{"compound": "Se0.43As0.29Ge0.28 glass", "method": "DFT (r2SCAN)", "remark": "a learned potential made the glass", "static dielectric constant": 12.846}
{"compound": "Zr0.5Ti0.3La0.2O1.9 glass", "method": "r2SCAN+rVV10", "remark": "a learned potential made the glass", "optical dielectric constant": 4.80, "static dielectric constant": 25.7}
{"compound": "amorphous Fe74B15Hf11", "method": "DFT (r2SCAN)", "remark": "a learned potential made the glass", "mass density ρm [g/cc]": 8.725, "average atomic coordination": 12.235, "avg. bond length [Å]": 2.567, "E_form [eV per atom]": 0.006}
{"compound": "Si0.35Al0.28B0.2Mg0.17O1.59 glass", "method": "r2SCAN+rVV10", "remark": "a learned potential made the glass", "Cahill minimum lattice thermal conductivity at 300 K [W/m-K]": 1.2, "Cahill-Pohl lower limit to the thermal conductivity at high T [W/m-K]": 1.4, "longitudinal sound velocity [km s⁻¹]": 6.26, "shear sound velocity [km s⁻¹]": 3.57}
{"compound": "Al0.69Y0.31Ox glass", "method": "DFT (r2SCAN)", "remark": "a learned potential made the glass", "static dielectric constant": 12.708}
{"compound": "Zr-N glass (20 at.% N, balance Zr)", "method": "DFT (r2SCAN)", "remark": "a learned potential made the glass", "electrical resistivity at 300 K from the Kubo-Greenwood formula [μΩ-cm]": 197}
{"compound": "Si0.53Al0.47O1.77 glass", "method": "r2SCAN+rVV10", "remark": "a learned potential made the glass", "mass density ρm [g/cc]": 2.539, "Young's modulus of elasticity [GPa]": 82.763, "average coordination number of the cations": 4.162, "avg. bond length [Å]": 1.703, "E_form [eV per atom]": -3.027}
{"compound": "amorphous In75Sn15Ga10 oxide", "method": "r2SCAN+rVV10", "remark": "a learned potential made the glass", "dens. [g/cc]": 6.78}
{"compound": "Ta0.5Al0.26Si0.24O2.12 glass", "method": "r2SCAN+rVV10", "remark": "a learned potential made the glass", "mass density ρm [g/cc]": 5.411, "Young's modulus of elasticity [GPa]": 90.526, "average coordination number of the cations": 4.823, "avg. bond length [Å]": 1.844, "E_form [eV per atom]": -3.033}
{"compound": "amorphous La2Hf2O7", "system": "interstitial H", "method": "hybrid DFT (HSE06)", "remark": "this method failed its lab check; a learned potential made the glass", "σ[ε(+1/-1)] over sites, level referenced to the VBM [eV]": 0.19}
{"compound": "Si0.7Ba0.3O1.7 glass", "method": "r2SCAN with HSE06's shift", "remark": "a learned potential made the glass", "calculated optical band gap Eg from the Tauc plot [eV]": 6.136, "n at 633 nm": 1.602}
{"compound": "amorphous 74.2SnO₂-18.3WO₃-7.5Ga₂O₃ (mol%)", "method": "r2SCAN with HSE06's shift", "remark": "a learned potential made the glass", "calculated optical band gap Eg from the Tauc plot [eV]": 3.299, "n at 633 nm": 2.047}